{"formula": "LaNiAu2(110)", "sg": "Cmcm", "case": "11.5 Å thick film", "xc": "vdW-DF3-opt2", "electronic density of states near the Fermi level (within about 0.2 eV) [states/eV per atom]": 0.561}